With r2SCAN, we obtain for AgMnCrS4 (Imma) a magnetization M of 0.86 μ_B/atom. With r2SCAN+U, we obtain for potassium tetrafluoroferrate(III) (KFeF4) (Cmcm, #63) a magnetization M of 0.00 μ_B/atom. With r2SCAN, we obtain for Cr5RbS8 (C2/m, #12) a magnetization M of 0.00 μ_B/atom. Calculations on BaF7Fe2 (P-1, #2) with r2SCAN+U yield a magnetization M of 0.10 μ_B/atom. Calculations on As2MnO8Zr (I-4m2, #119) with r2SCAN+U yield a magnetization M of 0.00 μ_B/atom. Calculations on Cu5Na8O10 (Cm, #8) with r2SCAN yield a magnetization M of 0.00 μ_B/atom. Calculations on Ba3MoO9Zr2 (C2/m, #12) with r2SCAN+U yield a magnetization M of 0.00 μ_B/atom. With r2SCAN+U, we obtain for FeV(P2O7)2 (P1) a magnetization M of 0.00 μ_B/atom. Experiment gives AlCo2Mn (Fm-3m) a saturation moment per atom of 1 μB. With r2SCAN, we obtain for L21 AlCo2Mn a magnetization M of 1.03 μ_B/atom. Calculations on CoF6MnNi (P4_2nm, #102) with r2SCAN+U yield a magnetization M of 0.00 μ_B/atom. With r2SCAN, we obtain for Cu2MgO8P2 (P1, #1) a magnetization M of 0.00 μ_B/atom. With r2SCAN+U, we obtain for IrLaNiO6 (P312, #149) a magnetization M of 0.00 μ_B/atom. Calculations on F6GaInMn (P312, #149) with r2SCAN+U yield a magnetization M of 0.56 μ_B/atom. With r2SCAN, we obtain for Gd3InO6 (R-3, #148) a magnetization M of 0.00 μ_B/atom. With r2SCAN, we obtain for AgAsIrO6 (P-31c, #163) a magnetization M of 0.00 μ_B/atom. Calculations on O4TiV (Cm, #8) with r2SCAN+U yield a magnetization M of 0.17 μ_B/atom.